{"formula": "HgSSe2TeZn3", "sg": "Pm", "xc": "r²SCAN+D4", "hole mass (harmonic mean over directions) [m_e]": 0.233}
{"formula": "As4GeHgMgSi", "sg": "I-4", "xc": "r2SCAN meta-GGA", "hole mass (harmonic mean over directions) [m_e]": 0.145, "highest zone-centre vibration of the computed cell [cm⁻¹]": 379.4, "energy of mixing from MgHgSi2As4 and MgHgGe2As4 in the I-4 structure [meV/atom]": -0.454}
{"formula": "BrF3Na2Pd", "sg": "Amm2", "xc": "HSE06 hybrid DFT", "remark": "doubtful", "hole mass (harmonic mean over directions) [m_e]": 0.871}
{"formula": "CaI6Sr2", "sg": "P-62m", "xc": "r2SCAN meta-GGA", "remark": "doubtful", "hole mass (harmonic mean over directions) [m_e]": 0.879}
{"formula": "As2CsK2RbZn", "sg": "R3m", "xc": "DFT (PBEsol)", "hole mass (harmonic mean over directions) [m_e]": 1.359}
{"formula": "In2Ga2P3Sb", "sg": "Cmm2", "xc": "AK13", "hole mass (harmonic mean over directions) [m_e]": 0.218}
{"formula": "Ag3VTe4", "sg": "P-43m", "xc": "DFT-LDA", "hole mass (harmonic mean over directions) [m_e]": 0.383, "shear modulus (Hill average) [GPa]": 10.00, "Young's modulus (Hill average) [GPa]": 26.50, "elastic constant C11 [GPa]": 44.64, "elastic constant C12 [GPa]": 15.65, "elastic constant C44 [GPa]": 7.77}
{"formula": "Mg3O2S2Zn", "sg": "C2", "xc": "rMS-RPBEl", "remark": "doubtful", "hole mass (harmonic mean over directions) [m_e]": 4.428}
{"formula": "N4O2TiZr3", "sg": "Amm2", "xc": "DFT-LDA", "remark": "doubtful", "hole mass (harmonic mean over directions) [m_e]": 0.568}
{"formula": "LiSbSe2", "sg": "R-3m", "xc": "DFT-LDA", "hole mass (harmonic mean over directions) [m_e]": 0.667}
{"formula": "AlInMgO4", "sg": "R3m", "xc": "TASK", "hole mass (harmonic mean over directions) [m_e]": 2.653}
{"formula": "CaLi2Se4Si", "sg": "I-4", "xc": "r2SCAN meta-GGA", "remark": "doubtful", "hole mass (harmonic mean over directions) [m_e]": 2.055}
{"formula": "Ba4CaO5", "sg": "I4/m", "xc": "HSE06 hybrid DFT", "hole mass (harmonic mean over directions) [m_e]": 0.916, "shear modulus (Hill average) [GPa]": 40.03, "Young's modulus (Hill average) [GPa]": 102.3, "elastic constant C11 [GPa]": 131.4, "elastic constant C12 [GPa]": 51.91, "elastic constant C13 [GPa]": 49.60}
{"formula": "Al2GaTe3", "sg": "C2/m", "xc": "r²SCAN+D4", "hole mass (harmonic mean over directions) [m_e]": 0.455}
{"formula": "C2Ga4SSe", "sg": "I-4", "xc": "DFT-LDA", "hole mass (harmonic mean over directions) [m_e]": 0.295}
{"formula": "O4PbSr3", "sg": "I4mm", "xc": "r²SCAN+rVV10", "hole mass (harmonic mean over directions) [m_e]": 0.432, "highest zone-centre vibration of the computed cell [cm⁻¹]": 443.9}
{"formula": "LaN2OTa", "sg": "Ima2", "xc": "r2SCAN meta-GGA", "hole mass (harmonic mean over directions) [m_e]": 1.466, "shear modulus (Hill average) [GPa]": 96.71, "Young's modulus (Hill average) [GPa]": 249.4, "Poisson's ratio (Hill average)": 0.289, "longitudinal speed of sound in a polycrystal [km/s]": 5.986}
{"formula": "Au2ClCs3", "sg": "Immm", "xc": "r2SCAN meta-GGA", "hole mass (harmonic mean over directions) [m_e]": 0.948}
{"formula": "BeMgSe2", "sg": "Cm", "xc": "DFT (PBEsol)", "hole mass (harmonic mean over directions) [m_e]": 0.465}
{"formula": "Ba2I2Te", "sg": "R-3m", "xc": "GLLB-SC", "hole mass (harmonic mean over directions) [m_e]": 0.876}
{"formula": "Au2Br2Cl2Hg", "sg": "C2", "xc": "r2SCAN meta-GGA", "hole mass (harmonic mean over directions) [m_e]": 1.577}
{"formula": "Ag2CS3", "sg": "P21/m", "xc": "BEEF-vdW", "remark": "doubtful", "hole mass (harmonic mean over directions) [m_e]": 0.585}
{"formula": "Al2Ga2InSb5", "sg": "I-4m2", "xc": "vdW-DF-C09", "remark": "doubtful: the gap is so narrow that the bands may be inverted", "hole mass (harmonic mean over directions) [m_e]": 0.063}
{"formula": "Al3GaP3Sb", "sg": "Pmm2", "xc": "r2SCAN meta-GGA", "remark": "doubtful", "hole mass (harmonic mean over directions) [m_e]": 0.369}
{"formula": "Sc2InAlGa2N6", "sg": "Pm", "xc": "r²SCAN+D3(BJ)-ATM", "remark": "doubtful", "hole mass (harmonic mean over directions) [m_e]": 0.697}
{"formula": "Cl2H5N", "sg": "Imm2", "xc": "DFT-LDA", "hole mass (harmonic mean over directions) [m_e]": 1.924, "shear modulus (Hill average) [GPa]": 6.81, "Young's modulus (Hill average) [GPa]": 18.57, "Poisson's ratio (Hill average)": 0.362}
{"formula": "AgCuFr2O3S", "sg": "Cm", "xc": "HISS", "hole mass (harmonic mean over directions) [m_e]": 2.030, "highest zone-centre vibration of the computed cell [cm⁻¹]": 647.5}
{"formula": "AlF6NaRb2", "sg": "Fm-3m", "case": "at the lattice parameters of K2NaAlF6", "xc": "r2SCAN meta-GGA", "remark": "doubtful", "hole mass (harmonic mean over directions) [m_e]": 4.032}
{"formula": "Al4As3P", "sg": "Pm", "xc": "PBEsol+D3", "hole mass (harmonic mean over directions) [m_e]": 0.324}
{"formula": "As2BaO8Ti", "sg": "P-3m1", "xc": "DFT (PBEsol)", "hole mass (harmonic mean over directions) [m_e]": 1.785, "shear modulus (Hill average) [GPa]": 38.01, "Young's modulus (Hill average) [GPa]": 96.11, "elastic constant C11 [GPa]": 160.6, "elastic constant C12 [GPa]": 89.48}
{"formula": "AsF5K2", "sg": "I4mm", "xc": "DFT (PBEsol)", "remark": "doubtful", "hole mass (harmonic mean over directions) [m_e]": 5.547}
{"formula": "AsLiSr", "sg": "P63/mmc", "xc": "optB88-vdW", "hole mass (harmonic mean over directions) [m_e]": 0.245, "shear modulus (Hill average) [GPa]": 35.10, "Young's modulus (Hill average) [GPa]": 82.06, "elastic constant C11 [GPa]": 96.44, "elastic constant C12 [GPa]": 17.02}